{"formula": "AuGeTe", "sg": "Pmn2₁", "xc": "r2SCAN+rVV10", "principal component of the electric field gradient at the germanium site [×10²¹ V/m²]": -8.07, "asymmetry parameter η of the Ge EFG tensor": 0.68, "magnitude of the Ge quadrupole coupling constant [MHz]": 38.2, "highest NQR transition frequency for Ge [MHz]": 6.12, "principal component of the electric field gradient at the tellurium site [×10²¹ V/m²]": 6.01, "asymmetry parameter η of the Te EFG tensor": 0.19}
{"formula": "Cs₂Sb₄O₁₁", "sg": "C2/m", "xc": "r2SCAN shifted to the HSE06 gap", "threshold energy for direct absorption of 1 per micrometer [eV]": 4.38, "calculated optical absorption onset relative to Eg [eV]": 0.58, "threshold energy for direct absorption of 10 per micrometer [eV]": 5.03, "direct absorption coefficient at 589 nm [per μm]": 0.00, "photovoltaic efficiency limit of a 0.5 μm film from direct optical transitions [%]": 0.0}
{"formula": "Cu₂BeGeS₄", "sg": "I-42m", "xc": "r²SCAN", "shortest Be–S distance [Å]": 2.14, "shortest Ge–S distance [Å]": 2.26, "shortest Cu–S distance [Å]": 2.27}
{"formula": "ordered Sr₀.₂₅Ca₀.₇₅Zn₂", "sg": "P3m1", "xc": "r²SCAN", "unscreened Drude plasma energy [eV]": 4.23, "minimum principal-axis bare plasma energy ħω_p,min [eV]": 3.54, "lowest plasmon energy [eV]": 11.26, "localised surface plasmon Q factor (−ε1/ε2) for 633 nm light": 0.62, "absorptance averaged over the solar spectrum in the opaque limit [%]": 31, "VLT (10 nm film) [%]": 24}
{"formula": "Fr2ZnFe(CN)6", "sg": "Fm-3m", "xc": "r²SCAN", "electron effective mass for density of states calculations [mₑ]": 10, "electron effective density of states (Nc) at 300 K [per cm³]": 8.1e+20, "energy distance from the lowest conduction band to the next [eV]": 0.00, "mh* [mₑ]": 3.5, "density-of-states mass md* for holes [mₑ]": 13, "effective DOS Nv (T = 300 K) [per cm³]": 1.2e+21}
{"formula": "CaZn6Ga2", "sg": "P4/mmm", "xc": "r²SCAN", "remark": "metallic, and in good metals electrons carry most of the heat", "ratio of bulk modulus to shear modulus": 2.00, "longitudinal elastic wave velocity (vl) [km s⁻¹]": 4.41, "transverse acoustic velocity [km s⁻¹]": 2.42, "mean sound velocity vm [km s⁻¹]": 2.70, "Debye temperature [K]": 314, "minimum phonon thermal conductivity [W/(m·K)]": 0.79}
{"formula": "Tl₂HgPaI₆", "sg": "R3", "xc": "HSE06", "calculated min. direct gap [eV]": 3.15}
{"formula": "K₂BaThSe₄", "sg": "P2/m", "xc": "HSE06", "calculated Eg [eV]": 2.7}
{"formula": "Y₂Sc₄Se₉", "sg": "P-3c1", "xc": "HSE06", "calculated Eg [eV]": 2.3}
{"formula": "Ni4Cu5", "sg": "I4/mmm", "xc": "r²SCAN", "net spin moment [μB per atom]": 0.0}
{"formula": "FeAl₂TeO₈", "sg": "Cmmm", "xc": "r2SCAN+U", "average spin moment per Fe atom including induced moments [Bohr magnetons]": 2}
{"formula": "WFe3", "sg": "P4/mmm", "xc": "r²SCAN", "real dielectric function ε1(633 nm)": -0.09, "Im(ε) at 633 nm": 26}
{"formula": "La3CoGa", "sg": "C2/m", "xc": "r²SCAN", "reflectance at 450 nm [%]": 57, "reflectance at 550 nm [%]": 57, "reflectance at 633 nm [%]": 57, "reflectance at 650 nm [%]": 57}
{"formula": "Mn(HF₂)₂", "sg": "Fddd", "xc": "r2SCAN+U", "calculated Eg [eV]": 5.4}
{"formula": "NbRuIrPt", "sg": "Pmmm", "xc": "r²SCAN", "unscreened Drude plasma energy [eV]": 5.56, "minimum principal-axis bare plasma energy ħω_p,min [eV]": 5.11, "lowest plasmon energy [eV]": 13.23, "absorptance averaged over the solar spectrum in the opaque limit [%]": 37, "VLT (10 nm film) [%]": 8, "spectral width of the hyperbolic regime [eV]": 0.00}
{"formula": "Zr12AgZn3", "sg": "P4/mmm", "xc": "r²SCAN", "Zr 4d partial density of states at the Fermi level per eV per Zr atom": 0.90, "Ag 4d partial density of states at the Fermi level per eV per Ag atom": 0.088, "Zn 3d partial density of states at the Fermi level per eV per Zn atom": 0.013}
{"formula": "Ba₂SrV₂O₈", "sg": "R3m", "xc": "r²SCAN", "electron effective mass for density of states calculations [mₑ]": 5.5, "electron effective density of states (Nc) at 300 K [per cm³]": 3.3e+20, "energy distance from the lowest conduction band to the next [eV]": 0.21, "mh* [mₑ]": 4.0, "density-of-states mass md* for holes [mₑ]": 6.3, "effective DOS Nv (T = 300 K) [per cm³]": 4e+20}
{"formula": "Ni₂MnS₆", "sg": "C2/m", "xc": "r2SCAN+rVV10", "energy above hull (E_hull) [meV atom⁻¹]": 96, "cohesive energy of the solid [eV atom⁻¹]": 4.00, "theoretical density [g/cc]": 3.82}
{"formula": "C₇H₆HgI₂N₂", "sg": "P2₁/c", "xc": "r²SCAN", "r2SCAN band gap before spin-orbit correction [eV]": 2.57}
{"formula": "WIr₃", "sg": "Pmmn", "xc": "r²SCAN", "D(EF) [per eV per atom]": 0.53}
{"formula": "Ni₅Cu₂Zn", "sg": "I4/mmm", "xc": "r2SCAN + spin-orbit coupling", "magnetocrystalline anisotropy energy per unit volume [MJ/m³]": -0.24, "magnetocrystalline anisotropy energy [meV per magnetic atom]": -0.027, "spin magnetization μ₀M [T]": 0.30}
{"formula": "CaAl₂Si₃O₁₀", "sg": "Cc", "xc": "r2SCAN shifted to the HSE06 gap", "threshold energy for direct absorption of 1 per micrometer [eV]": 7.19, "calculated optical absorption onset relative to Eg [eV]": 0.70, "threshold energy for direct absorption of 10 per micrometer [eV]": 8.36, "direct absorption coefficient at 589 nm [per μm]": 0.00, "photovoltaic efficiency limit of a 0.5 μm film from direct optical transitions [%]": 0.0}
{"formula": "SrWO4", "sg": "P21/c", "xc": "r²SCAN", "conduction-band effective mass [mₑ]": 2.50}
{"formula": "C₉H₂₀Br₄ClN", "sg": "I-4", "xc": "r2SCAN+rVV10", "Br 4p orbital occupancy per atom": 5.0, "centre of gravity of the occupied Br 4p states with respect to the top of the valence band [eV]": -2.05, "Cl 3p orbital occupancy per atom": 5.6, "centre of gravity of the occupied Cl 3p states with respect to the top of the valence band [eV]": -0.51}